Simulation summary

At the r2SCAN + harmonic transition-state theory level, a near-interface oxygen vacancy in the a-Al2O3/ZnO(11-20) stack (0.5 Å into the amorphous Al2O3 from interface 1, total charge +1, reaction: H in the O vacancy → the vacancy + H on a nearby anion) (remark: one path at one site in one model; only H's modes are counted; no tunnelling; not checked against measurements) shows a deuterium kinetic isotope effect (kH/kD) on the forward rate constant at 125 °C of 2.0, a deuterium kinetic isotope effect (kH/kD) on the forward rate constant at 400 °C of 1.6, a KIE (kH/kD) of the reverse reaction at 125 °C of 4.6 and a KIE (kH/kD) of the reverse reaction at 400 °C of 2.6.

At the r2SCAN + harmonic transition-state theory level, near-interface regular oxygen atom, a-SiO2 on a-InGaZnO4 (0.3 Å into the amorphous SiO2 from interface 1, total charge +1, reaction: O-H → H on another O, sought towards the channel's middle) (remark: one path at one site in one model; only H's modes are counted, with one too many at the saddle; no tunnelling; not checked against measurements) shows a deuterium kinetic isotope effect (kH/kD) on the forward rate constant at 125 °C of 1.1, a deuterium kinetic isotope effect (kH/kD) on the forward rate constant at 400 °C of 1.1, a KIE (kH/kD) of the reverse reaction at 125 °C of 1.2 and a KIE (kH/kD) of the reverse reaction at 400 °C of 1.1.

At the r2SCAN + harmonic transition-state theory level, near-interface regular oxygen atom, a-HfO2 on a-In2O3 (4.2 Å into the amorphous In2O3 from interface 2, total charge +1, reaction: O-H → H on another O, sought towards the channel's middle) (remark: one path at one site in one model; an end point may not be fully relaxed; may include a change elsewhere in the stack; the reactants have a lower arrangement; only H's modes are counted; no tunnelling; not checked against measurements) shows a deuterium kinetic isotope effect (kH/kD) on the forward rate constant at 125 °C of 3.5 and a deuterium kinetic isotope effect (kH/kD) on the forward rate constant at 400 °C of 2.3.

At the r2SCAN + harmonic transition-state theory level, an O vacancy near the interface of SiO2 on Si0.75Ge0.25(001) strained to Si (5.7 Å into the amorphous SiO2 from interface 1, total charge 0, reaction: Si-Si + H2O → Si-OH + H-Si) (remark: one path at one site in one model; only H's modes are counted, with one too many at the saddle; no tunnelling; not checked against measurements) shows a deuterium kinetic isotope effect (kH/kD) on the forward rate constant at 125 °C of 1.8, a deuterium kinetic isotope effect (kH/kD) on the forward rate constant at 400 °C of 1.4, a KIE (kH/kD) of the reverse reaction at 125 °C of 1.0 and a KIE (kH/kD) of the reverse reaction at 400 °C of 1.0.